compound, case, method, remark, mean phonon-defect scattering rate (0.5 THz) [ns⁻¹], mean phonon-defect scattering rate (1 THz) [ns⁻¹], mean phonon-defect scattering rate (1.5 THz) [ns⁻¹], mean phonon-defect scattering rate (2 THz) [ns⁻¹], mean phonon-defect scattering rate (3 THz) [ns⁻¹], mean phonon-defect scattering rate (4 THz) [ns⁻¹]
GaAs (gallium arsenide), "point defect Ta_Ga, charge state +1, 1 unpaired electron, free-carrier scattering neglected, defect concentration 1 × 10²⁰ cm⁻³", r²SCAN + T-matrix and Boltzmann transport, this method missed its lab check on dopants that give free carriers; the defect's scattering is probably a little low; leaves out scattering by the defect's spin or reorientation; the force constants are rough; sensitive to a small gap between the defect's levels, 0.19, 5.7, 80, 110, 53, 24